Task: estimate the r2SCAN+rVV10 result for an isolated slab with 8 metal-atom layers built from bulk P21/c Hf0.5Zr0.5O2 in the (110) orientation (Hf and Zr occupying alternate planes, O adatoms in a peroxide configuration, 3 per side per 38 Å² surface cell) (remark: not checked against measurements).
Answer: longitudinal surface stress along the 5.27 Å edge of the surface cell (negative if compressive) -2.69 N/m, surface stress ⊥ 5.27 Å cell edge (+ tensile, − compressive) -0.81 N/m and unsigned shear surface stress along the cell's 5.27 Å side 0.59 N/m